Within DD-PBE0 + transition-state theory with r2SCAN prefactors, H at an interstitial site in amorphous In-Zn oxide (In:Zn = 1:3 at. ratio) (153-atom supercell, sample 7) (remark: a learned potential made the glass; the activation energy is too high, to judge by measurements) is found to have a lg(D / cm² s⁻¹) at 100 °C for q = +1 of -17.5 and a lg(D / cm² s⁻¹) at 200 °C for q = +1 of -14.0.
hydrogen interstitial (H_i) in a-In-W-Zn-O with In:W:Zn = 3:1:2 (averaged across samples) was studied in HISS + transition-state theory with r2SCAN prefactors (remark: a learned potential made the glass; the activation energy is too high, to judge by measurements on In-Ga-Zn oxides), where its lg(D / cm² s⁻¹) at 100 °C for q = +1 equals -18.4, its lg(D / cm² s⁻¹) at 200 °C for q = +1 equals -14.9, its lg(D / cm² s⁻¹) at 300 °C for q = +1 equals -12.6 and its lg(D / cm² s⁻¹) at 400 °C for q = +1 equals -11.0.
Within r2SCAN + transition-state theory, interstitial H in amorphous In-Ga-Mg oxide (In:Ga:Mg = 1:1:1) (mean over samples) (remark: a learned potential made the glass; the activation energy is too high, to judge by measurements on In-Ga-Zn oxides) is found to have a log10 D_eff [cm²/s] (T = 100 °C, E_F = CBM, trapping at q = -1) of -19.4, a log10 D_eff [cm²/s] (T = 200 °C, E_F = CBM, trapping at q = -1) of -15.5, a log10 D_eff [cm²/s] (T = 300 °C, E_F = CBM, trapping at q = -1) of -13.1 and a log10 D_eff [cm²/s] (T = 400 °C, E_F = CBM, trapping at q = -1) of -11.3.
H interstitial in amorphous InGaZnO₄ (cooling rate 270 K/ps) (168-atom supercell, sample 6) was studied in r2SCAN + transition-state theory (remark: a learned potential made the glass; the activation energy is too high, to judge by measurements), where its log10 D_eff [cm²/s] (T = 100 °C, E_F = CBM, trapping at q = -1) equals -19.1.
Within HSE06 (relaxed in HSE06) + transition-state theory with r2SCAN prefactors, hydrogen interstitial (H_i) in a-In-Sn-Zn-O with In:Sn:Zn = 1:1:1 (150-atom supercell, sample 5) (remark: a learned potential made the glass; the activation energy is too high, to judge by measurements on In-Ga-Zn oxides) is found to have a lg(D / cm² s⁻¹) at 100 °C for q = +1 of -19.1, a lg(D / cm² s⁻¹) at 200 °C for q = +1 of -15.1, a lg(D / cm² s⁻¹) at 300 °C for q = +1 of -12.6 and a lg(D / cm² s⁻¹) at 400 °C for q = +1 of -10.8.
Within HISS + transition-state theory with r2SCAN prefactors, V_O in a-In-Ga-Zn-O (In:Ga:Zn = 5:1:3) (168-atom supercell, sample 2) (remark: a learned potential made the glass; not checked against measurements; corrected for the glass's own relaxation) is found to have a lg(D / cm² s⁻¹) at 100 °C for q = +2 of -24.4, a lg(D / cm² s⁻¹) at 200 °C for q = +2 of -18.9, a lg(D / cm² s⁻¹) at 300 °C for q = +2 of -15.4 and a lg(D / cm² s⁻¹) at 400 °C for q = +2 of -12.9.
H at an interstitial site in amorphous In-Ga oxide (In:Ga = 1:5 at. ratio) (180-atom supercell, sample 1) was studied in r2SCAN + transition-state theory (remark: a learned potential made the glass; the activation energy is too high, to judge by measurements), where its lg(D / cm² s⁻¹) at 100 °C for q = +1 equals -19.8 and its lg(D / cm² s⁻¹) at 200 °C for q = +1 equals -15.9.
Within HSE06 + transition-state theory with r2SCAN prefactors, hydrogen interstitial (H_i) in a-In-Ga-Zn-O with In:Ga:Zn = 10:1:1 (177-atom supercell, sample 7) (remark: a learned potential made the glass; the activation energy is too high, to judge by measurements) is found to have a lg(D / cm² s⁻¹) at 100 °C for q = +1 of -16.9, a lg(D / cm² s⁻¹) at 200 °C for q = +1 of -13.5, a lg(D / cm² s⁻¹) at 300 °C for q = +1 of -11.3 and a lg(D / cm² s⁻¹) at 400 °C for q = +1 of -9.7.